Simulation summary

DFT-PBEsol run on CuPtCo (Imm2) finished: ρ = 14.12 g cm⁻³, average nearest-neighbor distance ⟨dNN⟩ = 2.561 Å, lattice parameter along the a axis = 2.664 Å, cell length b = 3.610 Å, lattice constant c = 7.768 Å, average Cu-site bond length (12 nearest neighbors) = 2.602 Å